Computed values

r2SCAN gives SnGe in P63mc a density of states within about 0.2 eV of the Fermi level of 0.019 states/eV per atom, a shear modulus (Hill average) of 36.33 GPa, a Young's modulus (Hill average) of 89.38 GPa, an energy relative to the P3m1 structure of -44.13 meV/atom, a Poisson's ratio (Hill average) of 0.230 and a Vickers hardness (empirical estimate) of 5.485 GPa.
LDA predicts that tetragonal YScN2 in P4/mmm, #123 has a lowest optical phonon at the zone centre (negative if imaginary) of -138.2 cm⁻¹.
r2SCAN gives rhombohedral Sr3Tc2O8 in R-3m, #166 a volume of 14.9 Å³/atom.
PBEsol predicts that tetragonal EuCaTi2O6 in P4/mmm, #123 (in the unit cell of EuSrTi2O6) has a mean distance to the nearest neighbour of 2.101 Å and a mean distance from the Ca site to its 12 nearest neighbours of 2.751 Å.
LDA predicts that hexagonal BiI in P6_3/mmc, #194 (remark: doubtful) has a density of states within about 0.2 eV of the Fermi level of 1.037 states/eV per atom.
rVV10 gives hexagonal Nb5P6 in P6_3/mcm, #193 (+1.5% equibiaxial strain in (0001)) a volume of 17.9 Å³/atom.
PBEsol predicts that orthorhombic Co2PtPd in Pmmm, #47 (+0.75% equibiaxial strain in (001)) has a volume of 12.9 Å³/atom.
PBEsol predicts that orthorhombic TaW2 in Fmmm, #69 has a density of states within about 0.2 eV of the Fermi level of 0.457 states/eV per atom and a mean Fermi velocity of 7.487 10⁵ m/s.
PBEsol predicts that rock salt MgSe (+2.4% (111) biaxial strain, out-of-plane dimension fixed) has an energy relative to the unstrained cell of 10.74 meV/atom and a mean in-plane stress, positive in tension of 3.438 GPa.
r2SCAN+rVV10 predicts that B20 FeSi (+2% equibiaxial strain in (111)) has an energy relative to the unstrained cell of 13.70 meV/atom and a mean in-plane stress, positive in tension of 10.07 GPa.
MACE-MPA-0 (machine-learned potential) gives hexagonal HfCo3P2 in P6/mmm, #191 an elastic constant C44 of 89.08 GPa, a Poisson's ratio (Hill average) of 0.304, a longitudinal speed of sound in a polycrystal of 6.140 km/s, a transverse speed of sound in a polycrystal of 3.258 km/s and an elastic Debye temperature of 475.7 K.
PBE predicts that rhombohedral TlNbCGe in R3m, #160 has a density of 7.305 g/cm³, a mean distance to the nearest neighbour of 2.448 Å, a lattice constant a of 3.341 Å, a lattice constant c of 26.94 Å and a mean distance from the Tl site to its first shell of neighbours of 3.039 Å.
Measurements on unstrained InGaO3 (β-Ga2O3 type, C2/m) find a band gap of 3.3 eV (approximate). HSE06+D4 predicts that monoclinic InGaO3 in Cm, #8 (-2.4% equibiaxial strain in (010)) has a calculated smallest direct gap of 3.340 eV.
r2SCAN gives Mn6AlBSb in P-6 a net magnetic moment of 2.00 μB/atom.
rev-vdW-DF2 gives GeBi2Sb2Te7 in P-3m1 (-0.5% biaxial strain in the (0001) plane) a lattice constant a of 4.326 Å, a lattice constant c of 23.91 Å, a density of 6.976 g/cm³, a mean distance to the nearest neighbour of 3.049 Å, a shortest distance from Te to its first shell of neighbours of 3.002 Å and a longest distance from Te to its first shell of neighbours of 3.263 Å.
LDA predicts that rhombohedral Zr3Si3N8 in R3, #146 (-4.5% (0001) biaxial strain, out-of-plane dimension fixed) has a mean electron effective mass of 1.16 m_e.
LDA predicts that a 2D sheet of TaS2 has a work function of 6.17 eV.
PBEsol predicts that Ni3Cu3Sn2 in Pmm2 (-1% biaxial strain in the (001) plane) has a volume of 13.1 Å³/atom.
PBE+U gives orthorhombic Cs2LiVO4 in Cmc2_1, #36 (-1% equibiaxial strain in (001)) a mean electron effective mass of 3.76 m_e.
PBE gives CoCu in C2/m (C2/m order) a formation energy of 0.12 eV/atom.
PBEsol predicts that RhCo7 in C2/m has a volume of 10.9 Å³/atom.
PET-MAD-S 1.6 (machine-learned potential) gives trigonal Cs2HfWCl6 in P-3m1, #164 an elastic constant C44 of 19.49 GPa, a Poisson's ratio (Hill average) of 0.255, a longitudinal speed of sound in a polycrystal of 2.912 km/s, a transverse speed of sound in a polycrystal of 1.670 km/s and an elastic Debye temperature of 183.4 K.
rev-vdW-DF2 predicts that monoclinic ordered Hf0.5Ti0.5S2 in P2/m, #10 ([010]–[001] shear strain: +0.75%) (remark: without LO-TO splitting) has a highest zone-center phonon frequency of 346 cm-1.
PET-OMat-S (machine-learned potential) predicts that orthorhombic MgY2NiCd in Cmmm, #65 has a volume of 23.4 Å³/atom.